formula, space group, system, method, remark, surface energy [J/m2]
Pd4Te, Fdd2, "(010) surface, 9.9 Å film", PBEsol, -, 1.36
(010) Mg3SSe2 surface, #71, 10.7 Å thin film, HISS, doubtful: it includes the strain energy of another functional's geometry, 0.39
(101) Ti4CoBi2 surface, #140, 10.9 Å thin film, HSEsol, doubtful: it includes the strain energy of another functional's geometry, 1.74
(010) SrSbS2I surface, #11, 10.5 Å thin film, PBEsol, -, 0.19